Relaxed structures from a DFT study of one N2 molecule in amorphous Sc2O3

They can include metastable forms, forms that only their symmetry keeps from distorting, and reference structures, such as a clean host or a free molecule. Many lattices were held, and may come from another functional. Learned potentials proposed many of the starting structures, and made any amorphous part.

A cell of the film with one added N2 (2 N, 63 O and 42 Sc atoms), relaxed in r2SCAN+rVV10:
107
Lattice="10.5158 -0.1217 0.1076 -0.1169 10.9797 0.0817 0.1047 0.0824 10.8449" pbc="T T T"
Sc 0.802 6.82 0.21
O 5.042 7.896 0.176
O 3.879 1.46 0.42
O 5.78 5.457 0.764
O 6.171 10.64 0.813
O 7.904 7.986 0.893
O 3.572 9.977 0.922
Sc 10.15 1.297 1.006
O 0.251 8.601 1.102
Sc 6.811 3.752 1.2
O 2.641 7.017 1.291
O 8.265 5.091 1.434
Sc 2.467 2.774 1.518
O 8.934 10.573 1.549
O 8.54 2.464 1.739
Sc 10.08 4.209 1.794
O 1.376 0.172 1.972
Sc 4.834 0.572 1.961
O 1.694 4.576 1.959
N 4.459 4.259 2.11
Sc 3.999 8.411 2.055
Sc 7.205 9.509 2.234
O 10.447 6.192 2.327
O 6.029 2.291 2.447
O 0.484 2.555 2.378
Sc 8.508 6.734 2.44
Sc 10.412 9.627 2.749
N 3.805 4.878 2.791
Sc 1.85 6.203 3.039
O 3.449 1.818 3.101
O 5.802 8.269 3.062
Sc 7.756 1.583 3.43
O 3.918 10.172 3.355
O 8.719 8.607 3.498
O 6.49 10.906 3.54
O 3.423 7.449 3.845
Sc 2.405 0.209 3.916
O 7.322 6.26 4.062
Sc 4.942 2.817 4.184
O 9.394 0.748 4.271
Sc 0.112 2.556 4.298
O 9.291 4.033 4.418
O 0.918 9.605 4.442
Sc 5.284 6.774 4.495
O 5.26 4.724 4.683
O 1.134 6.618 4.911
Sc 5.287 9.915 4.861
O 6.888 2.612 5.028
Sc 8.097 7.847 5.247
O 1.277 1.19 5.273
O 1.217 3.78 5.446
Sc 7.502 4.669 5.375
Sc 2.261 8.307 5.385
O 3.855 2.66 5.77
Sc 10.474 5.136 5.781
O 6.145 8.23 5.75
O 3.425 10.059 5.869
Sc 10.054 10.621 5.905
O 8.8 6.26 6.214
O 6.046 0.115 6.353
O 3.84 6.635 6.489
Sc 4.424 4.474 6.604
O 8.884 9.021 6.669
Sc 2.067 2.451 6.77
O 6.298 5.573 6.81
Sc 7.001 1.882 6.904
O 8.661 0.695 7.112
O 1.519 8.108 7.204
O 8.167 3.581 7.436
O 0.607 10.852 7.476
Sc 5.499 7.351 7.606
Sc 4.139 10.92 7.599
Sc 2.107 6.257 7.676
O 5.514 3.161 7.76
O 2.771 4.301 7.756
O 0.152 5.54 7.757
Sc 7.323 9.9 7.806
Sc 9.182 7.012 8.114
O 0.529 2.792 8.203
O 5.26 9.256 8.229
O 3.238 1.568 8.31
Sc 6.695 4.556 8.568
O 7.393 7.914 8.63
Sc 1.253 9.431 8.622
Sc 10.036 0.876 8.669
O 5.865 0.698 9.03
Sc 9.545 3.949 8.98
O 5.316 6.039 9.133
O 3.027 10.05 9.282
O 8.263 5.583 9.376
Sc 4.607 2.423 9.513
O 8.268 10.493 9.523
Sc 1.802 3.897 9.571
O 2.304 6.333 9.628
O 10.377 7.907 9.566
O 9.164 2.075 10.07
O 0.371 10.805 10.119
O 6.567 3.057 10.233
Sc 4.942 9.783 10.214
Sc 7.368 1.077 10.366
O 0.199 4.8 10.55
Sc 6.9 6.886 10.506
O 3.535 4.005 10.561
Sc 4.046 6.043 10.74
Sc 2.382 0.243 10.836
O 1.467 2.207 10.799
Sc 9.426 9.295 10.768

A cell of the film with one added N2 (2 N, 63 O and 42 Sc atoms), relaxed in r2SCAN+rVV10:
107
Lattice="10.5158 -0.1217 0.1076 -0.1169 10.9797 0.0817 0.1047 0.0824 10.8449" pbc="T T T"
Sc 3.881 5.803 0.149
Sc 0.785 6.777 0.103
O 5.027 7.847 0.263
O 3.976 1.474 0.361
O 6.172 10.632 0.746
O 7.833 8.039 0.883
O 3.571 10.031 0.857
Sc 10.281 1.335 1.039
O 5.651 5.381 1.029
Sc 6.793 3.798 1.194
O 2.471 7.281 1.212
O 8.208 5.312 1.265
Sc 2.707 2.899 1.387
O 10.397 8.27 1.401
O 8.908 10.65 1.465
Sc 9.871 4.176 1.567
O 8.582 2.533 1.784
O 2.906 4.826 1.83
O 1.274 0.228 1.916
Sc 4.841 0.553 1.919
O 0.124 6.018 2.021
Sc 3.951 8.467 2.027
Sc 7.175 9.528 2.19
O 0.703 2.945 2.307
Sc 8.818 6.902 2.347
O 5.983 2.388 2.375
Sc 10.309 9.71 2.758
Sc 1.96 6.248 2.87
O 3.482 1.813 2.983
O 5.758 8.367 3.062
O 3.842 10.168 3.333
O 6.511 -0.015 3.379
Sc 7.705 1.587 3.394
O 8.657 8.717 3.499
Sc 2.342 0.28 3.752
O 3.441 7.386 3.812
O 7.452 6.334 3.952
O 9.418 0.774 4.12
Sc 4.92 2.844 4.099
Sc 0.055 2.633 4.202
N 3.072 4.267 4.174
O 9.263 4.125 4.327
Sc 5.406 6.777 4.329
O 0.886 9.686 4.397
O 5.405 4.735 4.575
O 0.861 6.821 4.581
Sc 5.259 9.861 4.822
N 2.541 4.965 4.88
O 6.891 2.59 4.984
O 1.279 1.24 5.134
Sc 8.127 7.854 5.237
Sc 7.501 4.687 5.273
Sc 2.171 8.326 5.279
O 3.884 2.558 5.745
O 0.843 3.642 5.7
Sc 10.44 5.251 5.692
O 6.167 8.165 5.716
O 3.46 9.94 5.899
Sc 10.055 10.688 5.869
O 8.764 6.245 6.238
O 6.093 0.045 6.297
Sc 4.475 4.444 6.57
O 3.885 6.571 6.598
O 8.932 9.045 6.643
Sc 2.044 2.332 6.756
O 6.318 5.513 6.811
Sc 7.016 1.846 6.869
O 8.717 0.695 7.062
O 1.467 8.029 7.107
O 8.202 3.503 7.435
O 0.688 10.915 7.405
O 2.771 4.238 7.64
Sc 4.2 10.847 7.564
O 5.544 3.137 7.714
O 0.187 5.546 7.709
Sc 2.176 6.228 7.707
Sc 5.56 7.266 7.654
Sc 7.349 9.875 7.791
Sc 9.195 6.997 8.127
O 0.588 2.713 8.238
O 5.322 9.21 8.224
O 3.242 1.479 8.37
Sc 1.28 9.413 8.516
Sc 6.752 4.522 8.554
Sc 10.063 0.838 8.672
O 7.457 7.907 8.661
O 5.994 0.696 8.926
Sc 9.615 3.933 8.855
O 3.065 9.952 9.204
O 5.44 5.987 9.267
Sc 4.704 2.383 9.444
O 8.324 5.538 9.354
Sc 1.871 3.832 9.476
O 8.329 10.499 9.481
O 2.354 6.225 9.649
O 10.439 7.914 9.565
O 9.251 2.045 10.115
O 0.445 10.717 10.082
O 6.631 3.062 10.229
Sc 4.984 9.674 10.204
Sc 7.435 1.067 10.348
O 3.642 3.911 10.376
O 0.274 4.745 10.486
Sc 2.48 0.321 10.624
Sc 6.888 6.724 10.673
Sc 9.4 9.283 10.743
O 1.547 2.21 10.782
